First-principles data

Formula & System & Method & Remark & Result \\
\hline
perovskite compound CaTiO$_3$ & Pm phase under (001) epitaxial strain of -1%, referred to pseudocubic axes a ≤ b & PBEsol on r2SCAN+rVV10 geometries & not checked against measurements & mean O Born charge Z* parallel to a -3.14 e; site-averaged b-axis Born effective charge of oxygen -3.14 e; mean Born effective charge Z*$_{cc}$ of O -3.06 e \\
anatase TiO2 with 2 Al for Ti and 1 O vacancy in 8 formula units & lowest arrangement found, (001) film at 0% biaxial strain, space group P-1, the ideal anatase cell's axes a ≤ b & PBEsol on r2SCAN+rVV10 geometries & not checked against measurements; the anatase cell is partly reconstructed & mean O Born charge Z* parallel to a -2.50 e; site-averaged b-axis Born effective charge of oxygen -2.43 e; mean Born effective charge Z*$_{cc}$ of O -2.46 e \\
rutile TiO2 with 1 Mg for Ti and 1 O vacancy in 8 formula units & lowest arrangement found, (101) film clamped to the lattice of RuO2, space group P1, the ideal rutile cell's axes & PBEsol on r2SCAN+rVV10 geometries & not checked against measurements; for one orientation of the dopants & mean O Born charge Z* parallel to a -2.82 e; site-averaged b-axis Born effective charge of oxygen -2.72 e; mean Born effective charge Z*$_{cc}$ of O -3.15 e \\
rutile TiO$_2$ with 2 Ti replaced by Ge in a supercell of 8 formula units & space group Cm, single quasi-random configuration, relaxed stress-free cell, referred to ideal rutile axes with a ≤ b & PBEsol on r2SCAN+rVV10 geometries & not checked against measurements & mean O Born charge Z* parallel to a -2.88 e; site-averaged b-axis Born effective charge of oxygen -2.88 e; mean Born effective charge Z*$_{cc}$ of O -3.36 e \\
perovskite PbTiO3 & (001) film at +1% biaxial strain, space group Amm2, pseudocubic axes a ≤ b & PBEsol on r2SCAN+rVV10 geometries & not checked against measurements & mean O Born charge Z* parallel to a -3.13 e; site-averaged b-axis Born effective charge of oxygen -3.13 e; mean Born effective charge Z*$_{cc}$ of O -3.38 e \\
(Mg, Ta) co-doped CaTiO$_3$ perovskite (1 Mg and 2 Ta on Ti sites per 8 f.u.) & most stable configuration found, fully relaxed, P1 symmetry, pseudocubic a ≤ b ≤ c & PBEsol on r2SCAN+rVV10 geometries & not checked against measurements & mean O Born charge Z* parallel to a -2.87 e; site-averaged b-axis Born effective charge of oxygen -2.88 e; mean Born effective charge Z*$_{cc}$ of O -2.82 e \\
rutile TiO$_2$ with 1 Ti replaced by Hf in a supercell of 8 formula units & Cm phase, epitaxially strained in the (110) plane to match MoO$_2$, ideal rutile parent axes ordered a ≤ b & PBEsol on r2SCAN+rVV10 geometries & not checked against measurements; for one orientation of the dopants & mean O Born charge Z* parallel to a -2.70 e; site-averaged b-axis Born effective charge of oxygen -2.70 e; mean Born effective charge Z*$_{cc}$ of O -3.57 e \\
anatase polymorph of TiO$_2$ with substitution of 2 Ti by Y and 2 O by F in every 8 formula units & lowest-energy config. found, stress = 0, SG P$\bar{1}$, ideal anatase axes, a ≤ b & PBEsol on r2SCAN+rVV10 geometries & not checked against measurements; the anatase cell is partly reconstructed & mean O Born charge Z* parallel to a -2.51 e; site-averaged b-axis Born effective charge of oxygen -3.06 e; mean Born effective charge Z*$_{cc}$ of O -2.84 e; mean F Born charge Z* parallel to a -3.51 e; site-averaged b-axis Born effective charge of fluorine -0.91 e; mean Born effective charge Z*$_{cc}$ of F -0.82 e \\
Te-substituted anatase TiO$_2$ (1 Te on Ti sites per 16 formula units) & stress-free, space group C2, the ideal anatase cell's axes a ≤ b & PBEsol on r2SCAN+rVV10 geometries & not checked against measurements; functionals give different space groups & mean O Born charge Z* parallel to a -3.30 e; site-averaged b-axis Born effective charge of oxygen -3.30 e; mean Born effective charge Z*$_{cc}$ of O -2.91 e \\
24-formula-unit anatase TiO$_2$ cell containing 2 In_Ti and 1 oxygen vacancy (V_O) & minimum-energy arrangement among those tried, cell and ions relaxed to zero stress, Pmm2, a ≤ b along the undistorted anatase axes & PBEsol on r2SCAN+rVV10 geometries & not checked against measurements & mean O Born charge Z* parallel to a -3.16 e; site-averaged b-axis Born effective charge of oxygen -3.00 e; mean Born effective charge Z*$_{cc}$ of O -2.77 e \\
Ruddlesden-Popper Ca3Zr2O7 & (001) film at -2% biaxial strain, space group Cmc21, the ideal Ruddlesden-Popper cell's axes a ≤ b & PBEsol on r2SCAN+rVV10 geometries & not checked against measurements & mean O Born charge Z* parallel to a -2.67 e; site-averaged b-axis Born effective charge of oxygen -2.67 e; mean Born effective charge Z*$_{cc}$ of O -2.55 e \\
Y-doped rutile TiO$_2$ with 2 Y replacing Ti and 1 O vacancy per 8 formula units & lowest-energy ordering sampled, (001) thin film, biaxial misfit strain of 0%, Imm2 structure, undistorted rutile axes labeled so that a ≤ b & PBEsol on r2SCAN+rVV10 geometries & not checked against measurements & mean O Born charge Z* parallel to a -2.60 e; site-averaged b-axis Born effective charge of oxygen -2.60 e; mean Born effective charge Z*$_{cc}$ of O -2.99 e \\
anatase polymorph of TiO$_2$ with substitution of 2 Ti by Sc and 2 O by F in every 8 formula units & lowest-energy config. found, stress = 0, SG C2/m, ideal anatase axes, a ≤ b & PBEsol on r2SCAN+rVV10 geometries & not checked against measurements & mean O Born charge Z* parallel to a -2.69 e; site-averaged b-axis Born effective charge of oxygen -3.22 e; mean Born effective charge Z*$_{cc}$ of O -2.45 e; mean F Born charge Z* parallel to a -2.39 e; site-averaged b-axis Born effective charge of fluorine -0.72 e; mean Born effective charge Z*$_{cc}$ of F -1.57 e \\
rutile TiO$_2$ with 1 Ti replaced by Hf in a supercell of 8 formula units & stress-free, space group C2/m, the ideal rutile cell's axes a ≤ b & PBEsol on r2SCAN+rVV10 geometries & not checked against measurements & mean O Born charge Z* parallel to a -3.00 e; site-averaged b-axis Born effective charge of oxygen -3.00 e; mean Born effective charge Z*$_{cc}$ of O -3.67 e \\
perovskite compound SrTiO$_3$ & (111) film clamped to the lattice of SrRuO3, space group Cc, pseudocubic axes a ≤ b ≤ c & PBEsol on r2SCAN+rVV10 geometries & not checked against measurements & mean O Born charge Z* parallel to a -3.22 e; site-averaged b-axis Born effective charge of oxygen -3.22 e; mean Born effective charge Z*$_{cc}$ of O -3.22 e \\
RP-structured Ba$_3$Zr$_2$O$_7$ & stress-free I4/mmm crystal, undistorted RP cell directions, a no longer than b & PBEsol on r2SCAN+rVV10 geometries & not checked against measurements; functionals give different space groups & mean O Born charge Z* parallel to a -2.83 e; site-averaged b-axis Born effective charge of oxygen -2.83 e; mean Born effective charge Z*$_{cc}$ of O -2.83 e \\
cell of 16 MgO formula units in the NaCl structure with 1 Be substituting for Mg & (111) film at +1% biaxial strain, space group Cm, pseudocubic axes a ≤ b ≤ c & PBEsol on r2SCAN+rVV10 geometries & not checked against measurements & mean O Born charge Z* parallel to a -1.97 e; site-averaged b-axis Born effective charge of oxygen -1.97 e; mean Born effective charge Z*$_{cc}$ of O -1.97 e \\
anatase TiO$_2$ co-doped with 1 Al substituting for Ti and 1 interstitial Li per 8 formula units & minimum-energy configuration among those examined, symmetry P222, at zero applied stress, ideal anatase axes ordered a ≤ b & PBEsol on r2SCAN+rVV10 geometries & not checked against measurements & mean O Born charge Z* parallel to a -3.06 e; site-averaged b-axis Born effective charge of oxygen -3.06 e; mean Born effective charge Z*$_{cc}$ of O -2.69 e; mean Li Born charge Z* parallel to a 0.97 e; site-averaged b-axis Born effective charge of lithium 0.97 e; mean Born effective charge Z*$_{cc}$ of Li 1.09 e \\
cell of 16 MgO formula units in the NaCl structure with 2 Be substituting for Mg & one quasi-random cell, (001) film clamped to the lattice of VN, space group P1, pseudocubic axes a ≤ b & PBEsol on r2SCAN+rVV10 geometries & not checked against measurements & mean O Born charge Z* parallel to a -1.95 e; site-averaged b-axis Born effective charge of oxygen -1.96 e; mean Born effective charge Z*$_{cc}$ of O -1.97 e \\
anatase TiO$_2$ co-doped with 1 Sr substituting for Ti and 2 interstitial H per 8 formula units & minimum-energy configuration among those examined, symmetry P2, at zero applied stress, ideal anatase axes ordered a ≤ b & PBEsol on r2SCAN+rVV10 geometries & not checked against measurements & mean O Born charge Z* parallel to a -2.87 e; site-averaged b-axis Born effective charge of oxygen -2.87 e; mean Born effective charge Z*$_{cc}$ of O -2.60 e; mean H Born charge Z* parallel to a 0.60 e; site-averaged b-axis Born effective charge of hydrogen 0.60 e; mean Born effective charge Z*$_{cc}$ of H 0.32 e \\
16-formula-unit anatase TiO$_2$ cell containing 2 Sc_Ti and 1 oxygen vacancy (V_O) & lowest-energy configuration found, zero stress, space group Pm, axes of the ideal anatase cell with a ≤ b & PBEsol on r2SCAN+rVV10 geometries & not checked against measurements & mean O Born charge Z* parallel to a -3.16 e; site-averaged b-axis Born effective charge of oxygen -2.95 e; mean Born effective charge Z*$_{cc}$ of O -2.75 e \\
rutile-type TiO$_2$ with 4 In and 4 Sb substituted on the Ti sublattice per 8-formula-unit cell & lowest-energy config. found, stress = 0, SG P$\bar{4}$21m, ideal rutile axes a ≤ b & PBEsol on r2SCAN+rVV10 geometries & not checked against measurements & mean O Born charge Z* parallel to a -2.06 e; site-averaged b-axis Born effective charge of oxygen -2.06 e; mean Born effective charge Z*$_{cc}$ of O -2.21 e \\
anatase TiO$_2$ co-doped with 1 Pb substituting for Ti and 2 interstitial H per 8 formula units & minimum-energy configuration among those examined, symmetry P2, at zero applied stress, ideal anatase axes ordered a ≤ b & PBEsol on r2SCAN+rVV10 geometries & not checked against measurements & mean O Born charge Z* parallel to a -2.94 e; site-averaged b-axis Born effective charge of oxygen -2.94 e; mean Born effective charge Z*$_{cc}$ of O -2.71 e; mean H Born charge Z* parallel to a 0.61 e; site-averaged b-axis Born effective charge of hydrogen 0.61 e; mean Born effective charge Z*$_{cc}$ of H 0.33 e \\
RP-structured Sr$_2$HfO$_4$ & (001)-oriented film under +2% biaxial strain, space group P42/ncm, axes of the ideal Ruddlesden-Popper cell with a ≤ b & PBEsol on r2SCAN+rVV10 geometries & not checked against measurements & mean O Born charge Z* parallel to a -2.57 e; site-averaged b-axis Born effective charge of oxygen -2.57 e; mean Born effective charge Z*$_{cc}$ of O -2.54 e \\